Calculated properties

We ran r2SCAN ΔSCF on r2SCAN+rVV10 geometries on a surface Ta atom (bonded to 5 N, and to Br of the adsorbate; 0.5 Å below the adsorbate-free surface's top heavy atom) beside reacted HBr (split into Br (on Ta) and H (on Ta)) on bare cubic TaN(100), distorted (coverage 0.65 per nm²) (remark: its lab check passed, but had no case like this; the thin slab distorts; the surface is metastable, as it has a lower form; the slab is probably too thin, so it may be 0.4 eV off; other products may be lower) and found that its Ta 4f7/2 CLS relative to the substrate component is -0.03 eV, its initial-state Ta 4f7/2 chemical shift referenced to the substrate signal is -0.12 eV and its Ta 4f7/2 core-level shift from the substrate line (final-state part only) is 0.09 eV.